{"formula": "rock-salt ThN", "sg": "Fm-3m", "case": "(001) surface, 12.8 Å film", "xc": "HISS", "calculated bandgap [eV]": 0.00}
{"formula": "Nb2VAu2", "sg": "I4/mmm", "case": "(001) slab, 15.2-Å-thick slab", "xc": "GGA-PBEsol", "calculated bandgap [eV]": 0.00}
{"formula": "NiAg2Cu2Al5", "sg": "Cm", "xc": "HSE", "calculated bandgap [eV]": 0.00}
{"formula": "TiCl2", "sg": "R3m", "case": "atomically thin sheet, 3 monolayers", "xc": "HSE06+D3(BJ)", "calculated bandgap [eV]": 1.31}
{"formula": "PdNi2Sn4", "sg": "C2/m", "case": "(110) slab, 11.6-Å-thick slab", "xc": "r²SCAN", "calculated bandgap [eV]": 0.00}
{"formula": "Au2InSn", "case": "(11-20)-oriented slab, ca. 8 Å thick, in the ordered crystal's own setting, outermost In sites occupied by Al", "xc": "GGA-PBEsol", "calculated bandgap [eV]": 0.00}
{"formula": "AgHg2GaSe2S2", "sg": "Fmm2", "xc": "HSE", "calculated bandgap [eV]": 0.91}
{"formula": "Na2LiLu3Rh3Sb3", "sg": "Imm2", "xc": "HSE", "calculated bandgap [eV]": 0.59}
{"formula": "Pb2SBr2", "sg": "Cmcm", "xc": "HSE", "calculated bandgap [eV]": 2.42}
{"formula": "MnFe2Co3", "sg": "Cmmm", "xc": "HSE", "calculated bandgap [eV]": 0.00}
{"formula": "Nb2IrAl3", "sg": "P6_3/mmc", "case": "(10-10) slab, 4.5-Å-thick slab", "xc": "HSE", "calculated bandgap [eV]": 0.00}
{"formula": "In2Ga3AsSb4", "sg": "Imm2", "case": "(010) slab, 6.6-Å-thick slab", "xc": "HSE", "calculated bandgap [eV]": 0.36}